DFT results

Within r²SCAN+rVV10, the (110) surface of Sr2MgSb2 (Cmc21) (9.2 Å film) (remark: doubtful: it includes the strain energy of another functional's geometry) is found to have a surface energy of 0.9 J/m2.
Within MS-B86bl, the (10-10) face of Hf3RhAu2Al3 (#189) (11.5 Å thick) is found to have a calculated band gap of 0.0 eV.
Within DFT-HSE06, titanium-site tungsten in TiPd2Au4 (#12) (substitution level 1/4) is found to have a density of states within about 0.4 eV of the Fermi level of 0.316 states/eV per atom.
Within DFT-PBEsol, CuHgF5 (C2/m) is found to have a density of states within about 0.4 eV of the Fermi level of 0.223 states/eV per atom and a largest spin moment on one atom of 0.807 μB.
Al2MnWO8 (#65) was studied in DFT-r2SCAN, where its net moment equals 0.2 μB/atom.
Within DFT-PBEsol, Ca3STe2 (#194) is found to have a calculated smallest direct gap of 2.179 eV.
The (010) surface of In3Ga2P4Sb (Cm) (4.1 Å film) was studied in DFT-r2SCAN, where its ionization energy equals 5.5 eV.
Y3Pd2Sn3 (#157) was studied in DFT (LDA), where its density of states within about 0.4 eV of the Fermi level equals 0.515 states/eV per atom.
The (0 0 1) face of Mg5In2Sn2 (#12) (12.4 Å thick) was studied in r²SCAN+SOC (remark: doubtful: it includes the strain energy of another functional's geometry), where its surface energy equals 0.6 J/m2.
Within PET-OMat-S+D3(BJ) (machine-learned potential), a 2D slab of In3Ga5Se4S4 (#6) (number of layers: 2) is found to have a cleavage energy of 0.3 J/m2.
Within HISS, the (1 1 0) face of K2ZrF6 (#15) (11.3 Å thick) (remark: doubtful: it includes the strain energy of another functional's geometry) is found to have a surface energy of 0.3 J/m2.
Within rVV10, a 2D slab of In5Ga3Te4Se4 (#8) (thickness 1 layer) is found to have a mean electron mass of 0.33 m_e.
Within r²SCAN+SOC, the (1 0 0) face of V7Ru (#139) (6.3 Å thick) (remark: doubtful: it includes the strain energy of another functional's geometry) is found to have a surface energy of 2.9 J/m2.
Within TM, the (10-11) face of In3Se2 (#166) (7.0 Å thick) is found to have a calculated band gap of 0.0 eV.
Within HISS, Y3PdAuAgIn3 (P3) is found to have a density of states within about 0.4 eV of the Fermi level of 0.352 states/eV per atom.
Within DFT-r2SCAN, indium-site germanium in RbInAs (#12) (substitution level 1/12) (remark: doubtful) is found to have a substitution energy of 1.2 eV.
A neutral vacancy on the silicon sublattice (site 8 of 15) in ordered Sn0.0625Si0.9375 (#156) (Sn-rich limit, 64-atom supercell) was studied in MACE-MPA-0 (machine-learned potential) (remark: doubtful: the cells may differ in a second way, such as a distortion that only some of them made, so their differences needn't come from the stated change), where its defect formation energy equals 2.9 eV.
Lanthanum-site lutetium in m-LaNbO4 (substitution level 1/4) was studied in DFT-PBEsol (remark: doubtful: the cell's symmetry or starting geometry may have kept it from a lower structure), where its lattice constant a equals 7.460 Å, its lattice constant b equals 11.29 Å, its lattice constant c equals 5.278 Å and its change in volume per atom equals -2.651 %.
Within DFT-HSE06, the (10-10) face of IrPd2Te6 (#162) (12.3 Å thick) (remark: doubtful: it includes the strain energy of another functional's geometry) is found to have a surface energy of 0.6 J/m2.
A neutral B interstitial in Zr2Sn (I4/mcm) (24-atom cell, Zr-rich) was studied in BLYP (remark: doubtful: it includes the strain energy of another functional's geometry), where its defect formation energy equals 1.1 eV.
Within PET-OMat-S (machine-learned potential), Co2Pt3Ni (#164) is found to have a volume of 14 Å³/atom.
YB6 (#221) was studied in MN12-L, where its density of states within about 0.4 eV of the Fermi level equals 0.123 states/eV per atom.
Within SCAN, the (0 1 0) face of LiMgInO3 (#44) (8.6 Å thick) is found to have a calculated band gap of 2.8 eV.
Within DFT-r2SCAN, the (0 0 1) face of BeTl2GeTe4 (#121) (9.8 Å thick) is found to have an ionization energy of 5.0 eV.